First-principles data

[DFT-r2SCAN] CaHfSiO5 (space group C2/c, no. 15): effective mass m_n* for electrons 13° away from the c axis = 0.58 m0, electron effective mass at 13° from the normal to the bc plane = 1.2 m0, electron mass parallel to the b-axis = 1.5 m0